First-principles data

Ba$_2$CoO$_6$Pt in P-3m1; r²SCAN+U; density: 7.31 g/cm³; energy above competing phases: 20 meV/atom
GdN$_2$Y in R-3m; PBE; calculated band gap: 0.0 eV
FeV2Se4 in C2/m; r²SCAN+rVV10; density: 5.92 g/cm³; energy above competing phases: 16 meV/atom; cohesive energy: 4.47 eV/atom; states at Fermi level: 0.19 per eV per atom
Au$_2$Cs$_4$O in Pmma; r²SCAN+rVV10; volume: 38 Å³ per atom
Ba$_2$BiNbO$_6$ in R-3; r2SCAN; mass that the first step takes up as CO2: 3.3 %
InMoO$_7$V in R3; r2SCAN; density: 3.27 g/cm³; energy above competing phases: 14 meV/atom; cohesive energy: 5.44 eV/atom
perovskite yttrium orthoferrite; r²SCAN+U; largest altermagnetic splitting: 0.11 eV; mean altermagnetic splitting: 0.018 eV; lead of the best altermagnetic order over the best other: 28.2 meV per magnetic atom
AuBiGa in P4/nmm; PBE; magnetic moment: 0.0 μB per atom
EuPO3 in P-3m1; r²SCAN+rVV10; volume: 14 Å³ per atom
sodium perchlorate in F-43m; PBE; density: 1.97 g/cm³; cohesive energy: 2.95 eV/atom; vs experiment: NaClO4 (Cmcm): cohesive energy = 2.818 eV per atom; NaClO4 (orthorhombic, Cmcm): density = 2.5357 g/cm³
SiTiZr in P-62m; r2SCAN; formation energy: -0.8 eV per atom
Mg2Cd5Te2Se5 in Imm2; r2SCAN; formation energy: -0.9 eV per atom
Mg$_3$NiO$_4$ in P2/c; r²SCAN+U; largest atomic moment: 1.69 μB; magnetisation: 0.00 T; lead of parallel spins over the best other order: -1 meV per magnetic atom
Li2SrSnS4 in I-42m; r2SCAN; formation energy: -1.4 eV per atom
Li$_2$NaNbO$_4$ in Pc, without spin polarization; r2SCAN; calculated least direct gap: 5.58 eV
Ag$_2$FeKO$_8$V$_2$ in P-3; r²SCAN+U; density: 4.75 g/cm³; energy above competing phases: -7 meV/atom